Computed values

## InAl4As3Sb2 (C2), (100) surface, 4.7 Å film
HSEsol results
VBM depth below vacuum: 5.13 eV

## Ga3In2PSb4 (R3m, rhombohedral)
GGA-PBEsol results
remark: without LO-TO splitting
ω_max(Γ): 332 cm^-1

## MoO4Zn (P2/c, monoclinic), Br_O (2-fold site), site fraction 1/16
HSE results
substitution energy E_sub: 1.90 eV

## As2BaIr (Cmcm, orthorhombic)
GGA-PBEsol results
mean density of states in a window of roughly ±0.2 eV centred on E_F: 0.448 states/eV per atom

## Cu2O8Ti3 (C2/m, monoclinic), Sb_Ti (site 1 of 2), site fraction 1/6
r²SCAN+D3(BJ)-ATM results
remark: not the ground state
substitution energy E_sub: 5.51 eV

## perovskite O3ScSm
HSE results
maximum local spin moment: 4.899 μ_B

## SZr2 (P-3m1, trigonal)
r²SCAN results
unit-cell edge length a: 3.528 Å
c: 5.656 Å
density ρ: 5.841 g/cc
mean nearest-neighbour distance: 2.586 Å
mean separation ⟨d⟩ between zirconium and its 3 closest neighbors: 2.586 Å

## MgBeSe2 (Cm)
GGA-PBEsol results
remark: doubtful
hole effective mass (harmonic mean over directions): 0.466 m_e

## CoMnRuSn (F-43m, cubic), (110) slab, film thickness 8.6 Å
GGA-PBEsol results
γ_surf: 1.94 J m-2

## ordered CaMg0.5Zn1.5 (P63/mmc, hexagonal)
r²SCAN results
mean density of states in a window of roughly ±0.4 eV centred on E_F: 0.505 states/eV per atom

## Sr2PdAuIn4 (Amm2), (010) surface, 6.8 Å film
HSE results
computed electronic band gap: 0.00 eV

## perovskite CrInO3, (001) slab, film thickness 10.3 Å
HSE results
remark: not the ground state
E_vac − E_CBM: 3.84 eV